PBE0-D3(BJ)//ωB97X-D3(BJ) predicts that the gas-phase ion-pair formation e⁻ + InCl(PH3) → In(PH3)⁺ + Cl⁻ + e⁻ (remark: not checked against measurements) has an Eth (thermochemical, 0 K) of 6.12 eV.

r2SCAN-D4//ωB97X-D3(BJ) predicts that the gas-phase dissociative ionization e⁻ + SiClI3 → SiClI2⁺ + I + 2 e⁻ (remark: not checked against measurements) has an Eth (thermochemical, 0 K) of 10.24 eV.

B2GP-PLYP-D3(BJ)//ωB97X-D3(BJ) predicts that the gas-phase ion-pair formation e⁻ + ZrH2 → ZrH⁺ + H⁻ + e⁻ (remark: not checked against measurements) has an Eth (thermochemical, 0 K) of 8.99 eV.

B2GP-PLYP-D3(BJ)//ωB97X-D3(BJ) gives the Ru(OAc)⁺ + OAc + 2e⁻ channel in electron ionization of gas-phase Ru(OAc)2 (remark: not checked against measurements) an Eth (thermochemical, 0 K) of 11.91 eV.

r2SCAN-D4//ωB97X-D3(BJ) gives the gas-phase dissociative ionization e⁻ + Hf(OMe)4(AsH3) → Hf(OMe)3(AsH3)⁺ + OCH3 + 2 e⁻ (remark: not checked against measurements) an Eth (thermochemical, 0 K) of 9.41 eV.

PBE0-D3(BJ)//ωB97X-D3(BJ) gives the gas-phase dissociative ionization e⁻ + InMe(OMe) → InMe⁺ + OCH3 + 2 e⁻ (remark: not checked against measurements) an Eth (thermochemical, 0 K) of 9.05 eV.

B2GP-PLYP-D3(BJ)//ωB97X-D3(BJ) predicts that the gas-phase dissociative electron attachment e⁻ + GeMe(NMe2) → GeMe⁻ + NMe2 (remark: not checked against measurements) has an Eth (thermochemical, 0 K) of 2.61 eV.

r2SCAN-D4//ωB97X-D3(BJ) predicts that the dissociative attachment process e + SiH3SiH → H⁻ + Si(SiH3) in the gas phase (remark: not checked against measurements) has an Eth (thermochemical, 0 K) of 2.39 eV.

ωB97M-V//ωB97X-D3(BJ) gives As(OH)⁺ formation from gas-phase AsO(OH) (e⁻ + AsO(OH) → As(OH)⁺ + O + 2e⁻) (remark: not checked against measurements) an Eth (thermochemical, 0 K) of 13.89 eV.

ωB97M-V//ωB97X-D3(BJ) gives the gas-phase ion-pair formation e⁻ + SnCl3(StBu) → SnCl3⁻ + StBu⁺ (rearranged) + e⁻ (remark: not checked against measurements) an Eth (thermochemical, 0 K) of 5.07 eV.

ωB97M-V//ωB97X-D3(BJ) gives the gas-phase dissociative electron attachment e⁻ + EtCOOH → C2H5 + HOCO⁻ (parent molecule: propionic acid) (remark: not checked against measurements) an Eth (thermochemical, 0 K) of 2.52 eV.

PBE0-D3(BJ)//ωB97X-D3(BJ) predicts that MoCl2⁺ formation from gas-phase MoSCl2 (e⁻ + MoSCl2 → MoCl2⁺ + S + 2e⁻) (remark: not checked against measurements) has an Eth (thermochemical, 0 K) of 13.15 eV.

PBE0-D3(BJ)//ωB97X-D3(BJ) predicts that the gas-phase dissociative electron attachment e⁻ + MeSO3H → CH2SO2OH + H⁻ (parent molecule: methanesulfonic acid) (remark: not checked against measurements) has an Eth (thermochemical, 0 K) of 3.72 eV.

B2GP-PLYP-D3(BJ)//ωB97X-D3(BJ) gives the gas-phase dissociative ionization e⁻ + Cu(OH)(Me-amd) → Cu(Me-amd) + OH⁺ + 2 e⁻ (Me-amd: N,N'-dimethylacetamidinato) (remark: not checked against measurements; the double hybrid and the other functionals disagree) an Eth (thermochemical, 0 K) of 15.54 eV.

ωB97M-V//ωB97X-D3(BJ) gives the dissociative attachment process e + C2H5Cl → H⁻ + CH2ClCH2 in the gas phase (parent molecule: chloroethane) (remark: not checked against measurements) an Eth (thermochemical, 0 K) of 3.53 eV.

ωB97M-V//ωB97X-D3(BJ) predicts that dissociative electron attachment to gas-phase Ir(SiH3)(CO)4 producing Ir(SiH3)(CO)3⁻ and CO (remark: not checked against measurements) has an Eth (thermochemical, 0 K) of -0.77 eV.